Computed values

Calculations on TiBa2OF6 (#9) with r²SCAN yield an rms displacement of Ba along the a axis at 298 K of 0.094 angstrom, an rms displacement of Ba along the b axis at 298 K of 0.096 angstrom, a root mean square atomic displacement (Ba, ∥ c, 298 K) of 0.090 angstrom, an rms displacement of Ti along the a axis at 298 K of 0.082 angstrom, an rms displacement of Ti along the b axis at 298 K of 0.084 angstrom and a root mean square atomic displacement (Ti, ∥ c, 298 K) of 0.074 angstrom. Calculations on Sc2Se3 (#15) with r²SCAN yield an rms displacement of Sc along the a axis at 298 K of 0.096 angstrom, an rms displacement of Sc along the b axis at 298 K of 0.091 angstrom, a root mean square atomic displacement (Sc, ∥ c, 298 K) of 0.091 angstrom, an rms displacement of Se along the a axis at 298 K of 0.092 angstrom, an rms displacement of Se along the b axis at 298 K of 0.096 angstrom and a root mean square atomic displacement (Se, ∥ c, 298 K) of 0.090 angstrom. With r²SCAN, we obtain for MnCa2N3 (#2) an rms displacement of Ca along the a axis at 298 K of 0.103 angstrom, an rms displacement of Ca along the b axis at 298 K of 0.080 angstrom, a root mean square atomic displacement (Ca, ∥ c, 298 K) of 0.081 angstrom, an rms displacement of Mn along the a axis at 298 K of 0.072 angstrom, an rms displacement of Mn along the b axis at 298 K of 0.063 angstrom and a root mean square atomic displacement (Mn, ∥ c, 298 K) of 0.063 angstrom. Calculations on InBiLa2O7 (#74) with r²SCAN yield an rms displacement of In along the a axis at 298 K of 0.065 angstrom, an rms displacement of In along the b axis at 298 K of 0.064 angstrom, a root mean square atomic displacement (In, ∥ c, 298 K) of 0.064 angstrom, an rms displacement of O along the a axis at 298 K of 0.083 angstrom, an rms displacement of O along the b axis at 298 K of 0.084 angstrom and a root mean square atomic displacement (O, ∥ c, 298 K) of 0.083 angstrom. With r²SCAN, we obtain for MoSmO4F (#14) an rms displacement of Sm along the a axis at 298 K of 0.079 angstrom, an rms displacement of Sm along the b axis at 298 K of 0.083 angstrom, a root mean square atomic displacement (Sm, ∥ c, 298 K) of 0.070 angstrom, an rms displacement of Mo along the a axis at 298 K of 0.082 angstrom, an rms displacement of Mo along the b axis at 298 K of 0.075 angstrom and a root mean square atomic displacement (Mo, ∥ c, 298 K) of 0.080 angstrom. Calculations on CuY2RbS4 (#63) with r²SCAN yield an rms displacement of Cu along the a axis at 298 K of 0.115 angstrom, an rms displacement of Cu along the b axis at 298 K of 0.114 angstrom, a root mean square atomic displacement (Cu, ∥ c, 298 K) of 0.101 angstrom, an rms displacement of S along the a axis at 298 K of 0.085 angstrom, an rms displacement of S along the b axis at 298 K of 0.093 angstrom and a root mean square atomic displacement (S, ∥ c, 298 K) of 0.095 angstrom. With r²SCAN, we obtain for Sc4Cu3Ba3O12 (#140) a root mean square atomic displacement (Ba, ∥ c, 298 K) of 0.096 angstrom, a √⟨u_⊥c²⟩ of Ba at 298 K of 0.093 angstrom, a root mean square atomic displacement (Cu, ∥ c, 298 K) of 0.072 angstrom, a √⟨u_⊥c²⟩ of Cu at 298 K of 0.074 angstrom, a root mean square atomic displacement (Sc, ∥ c, 298 K) of 0.065 angstrom and a √⟨u_⊥c²⟩ of Sc at 298 K of 0.064 angstrom. Calculations on NiIn2GeO6 (R3) with r²SCAN+U yield a root mean square atomic displacement (O, ∥ c, 298 K) of 0.075 angstrom and a √⟨u_⊥c²⟩ of O at 298 K of 0.068 angstrom. With r²SCAN+U, we obtain for beta-VO(SO4) (Pnma) an rms displacement of V along the a axis at 298 K of 0.067 angstrom, an rms displacement of V along the b axis at 298 K of 0.069 angstrom, a root mean square atomic displacement (V, ∥ c, 298 K) of 0.077 angstrom, an rms displacement of S along the a axis at 298 K of 0.074 angstrom, an rms displacement of S along the b axis at 298 K of 0.066 angstrom and a root mean square atomic displacement (S, ∥ c, 298 K) of 0.069 angstrom. With r²SCAN, we obtain for PtFeHf2Sb2 (#122) a root mean square atomic displacement (Sb, ∥ c, 298 K) of 0.062 angstrom and a √⟨u_⊥c²⟩ of Sb at 298 K of 0.063 angstrom. With r²SCAN+rVV10, we obtain for BaAsF (#63) an rms displacement of F along the a axis at 298 K of 0.107 angstrom, an rms displacement of F along the b axis at 298 K of 0.126 angstrom and a root mean square atomic displacement (F, ∥ c, 298 K) of 0.111 angstrom. Calculations on CuCd2GaSe4 (I-42m) with r²SCAN+rVV10 yield a root mean square atomic displacement (Se, ∥ c, 298 K) of 0.110 angstrom and a √⟨u_⊥c²⟩ of Se at 298 K of 0.112 angstrom. Calculations on Na2BaMgP2O8 (#147) with r²SCAN yield a root mean square atomic displacement (P, ∥ c, 298 K) of 0.069 angstrom, a √⟨u_⊥c²⟩ of P at 298 K of 0.069 angstrom, a root mean square atomic displacement (O, ∥ c, 298 K) of 0.097 angstrom and a √⟨u_⊥c²⟩ of O at 298 K of 0.102 angstrom. Calculations on Zr5Ge4 (#92) with r²SCAN yield a root mean square atomic displacement (Zr, ∥ c, 298 K) of 0.067 angstrom, a √⟨u_⊥c²⟩ of Zr at 298 K of 0.067 angstrom, a root mean square atomic displacement (Ge, ∥ c, 298 K) of 0.072 angstrom and a √⟨u_⊥c²⟩ of Ge at 298 K of 0.071 angstrom. With r²SCAN+U, we obtain for MoY3O6 (#148) a root mean square atomic displacement (Y, ∥ c, 298 K) of 0.067 angstrom, a √⟨u_⊥c²⟩ of Y at 298 K of 0.063 angstrom, a root mean square atomic displacement (Mo, ∥ c, 298 K) of 0.062 angstrom, a √⟨u_⊥c²⟩ of Mo at 298 K of 0.058 angstrom, a root mean square atomic displacement (O, ∥ c, 298 K) of 0.082 angstrom and a √⟨u_⊥c²⟩ of O at 298 K of 0.075 angstrom. With r²SCAN+rVV10, we obtain for VCrS4 (#187) a root mean square atomic displacement (Cr, ∥ c, 298 K) of 0.090 angstrom, a √⟨u_⊥c²⟩ of Cr at 298 K of 0.070 angstrom, a root mean square atomic displacement (V, ∥ c, 298 K) of 0.098 angstrom, a √⟨u_⊥c²⟩ of V at 298 K of 0.066 angstrom, a root mean square atomic displacement (S, ∥ c, 298 K) of 0.092 angstrom and a √⟨u_⊥c²⟩ of S at 298 K of 0.081 angstrom. Calculations on MgGaAlTe2Se2 (P1) with r²SCAN+rVV10 yield an rms displacement of Mg along the a axis at 298 K of 0.123 angstrom, an rms displacement of Mg along the b axis at 298 K of 0.122 angstrom, a root mean square atomic displacement (Mg, ∥ c, 298 K) of 0.133 angstrom, an rms displacement of Ga along the a axis at 298 K of 0.113 angstrom, an rms displacement of Ga along the b axis at 298 K of 0.111 angstrom and a root mean square atomic displacement (Ga, ∥ c, 298 K) of 0.112 angstrom. Calculations on GaFeAg2O4 (#164) with r²SCAN+U yield a root mean square atomic displacement (O, ∥ c, 298 K) of 0.072 angstrom and a √⟨u_⊥c²⟩ of O at 298 K of 0.076 angstrom. With r²SCAN+rVV10, we obtain for alpha-HfNBr an rms displacement of Br along the a axis at 298 K of 0.091 angstrom, an rms displacement of Br along the b axis at 298 K of 0.179 angstrom and a root mean square atomic displacement (Br, ∥ c, 298 K) of 0.113 angstrom. Calculations on PtCa2Ge3 (#191) with r²SCAN yield a root mean square atomic displacement (Ca, ∥ c, 298 K) of 0.096 angstrom, a √⟨u_⊥c²⟩ of Ca at 298 K of 0.105 angstrom, a root mean square atomic displacement (Pt, ∥ c, 298 K) of 0.102 angstrom, a √⟨u_⊥c²⟩ of Pt at 298 K of 0.077 angstrom, a root mean square atomic displacement (Ge, ∥ c, 298 K) of 0.125 angstrom and a √⟨u_⊥c²⟩ of Ge at 298 K of 0.075 angstrom. Calculations on MnCaO2 (#59) with r²SCAN+U yield an rms displacement of O along the a axis at 298 K of 0.079 angstrom, an rms displacement of O along the b axis at 298 K of 0.087 angstrom and a root mean square atomic displacement (O, ∥ c, 298 K) of 0.078 angstrom. Calculations on NpAgKS3 (#63) with r²SCAN yield an rms displacement of K along the a axis at 298 K of 0.151 angstrom, an rms displacement of K along the b axis at 298 K of 0.143 angstrom, a root mean square atomic displacement (K, ∥ c, 298 K) of 0.229 angstrom, an rms displacement of Ag along the a axis at 298 K of 0.114 angstrom, an rms displacement of Ag along the b axis at 298 K of 0.158 angstrom and a root mean square atomic displacement (Ag, ∥ c, 298 K) of 0.098 angstrom. Calculations on Ca4AsNSe (#107) with r²SCAN yield a root mean square atomic displacement (Ca, ∥ c, 298 K) of 0.107 angstrom, a √⟨u_⊥c²⟩ of Ca at 298 K of 0.118 angstrom, a root mean square atomic displacement (As, ∥ c, 298 K) of 0.080 angstrom, a √⟨u_⊥c²⟩ of As at 298 K of 0.100 angstrom, a root mean square atomic displacement (N, ∥ c, 298 K) of 0.100 angstrom and a √⟨u_⊥c²⟩ of N at 298 K of 0.074 angstrom. Calculations on BaUO6PF (#14) with r²SCAN yield an rms displacement of P along the a axis at 298 K of 0.075 angstrom, an rms displacement of P along the b axis at 298 K of 0.080 angstrom, a root mean square atomic displacement (P, ∥ c, 298 K) of 0.095 angstrom, an rms displacement of O along the a axis at 298 K of 0.120 angstrom, an rms displacement of O along the b axis at 298 K of 0.113 angstrom and a root mean square atomic displacement (O, ∥ c, 298 K) of 0.124 angstrom.